SiON wet-etch step in which HF cleaves the Si-N bond of the model cluster Si(OSiH3)(NH2)2-NHSiH3 in water, 3 added explicit waters, c(etchant) = 1 mol/L, along the associative path by ωB97M-V/SMD//B3LYP-D4 (remark: this method missed its lab check; probably overstates the barrier, as another protonated group would leave first; ωB97M-V's Si-N barriers are far below those from measured etch rates) => free energy of activation ΔG_act (25 °C, max. rise from reactants or any prior minimum) 68.4 kJ mol⁻¹, common logarithm of the transition-state theory (TST) rate per bond per second in 1 molar etchant at 25 °C 0.8, common logarithm of the per-bond second-order rate constant k2 in L mol⁻¹ s⁻¹ (Eyring theory, 25 °C, infinite dilution) 8.1
free-standing ZrO2 slab (parent phase: tetragonal P42/nmc, orientation: (110), cation layers: 6), 1 adsorbed NH3 per face per 26 Å² surface unit cell, indices based on a 3.6 × 3.6 × 5.2 Å unit cell by r2SCAN+rVV10 (remark: not checked against measurements; it may have no barrier to the lower form; sensitive to the arrangement of H; only metastable) => mean bond distance of NH2 bridging 2 cations on the side with the lower vacuum level 2.33 Å, average Bader charge of NH2 bonded to 2 cations on the surface with the lower vacuum level -0.62 e, average bond length of 2-fold coordinated O at the surface with the lower vacuum level 2.04 Å, average Bader charge of 2-fold cation-coordinated oxygen at the lower-vacuum-level surface -1.27 e, average bond length of 3-fold coordinated O at the surface with the lower vacuum level 2.16 Å, average Bader charge of 3-fold cation-coordinated oxygen at the lower-vacuum-level surface -1.36 e